{"compound": "Ba3SrTa2O9", "space_group": "P6_3/m", "system": "gap: G0W0, wavelength: 233, thickness: 500", "method": "r2SCAN+rVV10 with independent particles and G0W0's gap, at 233 nm", "index of refraction at λ = 233 nm (if hν is below the direct bandgap)": 2.13, "optical birefringence at λ = 233 nm (provided ħω is below the direct bandgap)": 0.098}